First-principles data

gallium nitride, As_{N}-F_{N} pair, charge +1, spin 1/2, about C1 symmetry, nucleus: Ga with 3 N at 1.93 to 1.94 Å and 1 As at 2.31 Å, 3.69 Å from the atom with the most spin by r²SCAN on HSE06 geometries (remark: this charge is never the stable one) -> CQ(⁶⁹Ga) 7.50 MHz, spin density integrated over the atom's Voronoi cell 0.010 electrons
beta-Ga2O3 [C2/m], Be on Ga's site next to In on Ga's site, charge +1, spin 1, on the Ga site with 4 O at a mean 1.84 Å and the Ga site with 6 O at a mean 2.00 Å, about C1 symmetry, nucleus: Ga with 6 O at 1.91 to 2.11 Å, 4.19 Å from the atom with the most spin by PBEsol on HSE06 geometries (remark: the sign means little, as η is near 1) -> CQ(⁶⁹Ga) 12.0 MHz